First-principles data

Q: What does DFT-LDA give for the (001) β-Sn surface (I41/amd, #141) (8.7 Å film) (remark: doubtful)?
A: The electronic DOS in a window of about ±0.2 eV centered on the Fermi energy is 0.499 states/eV per atom.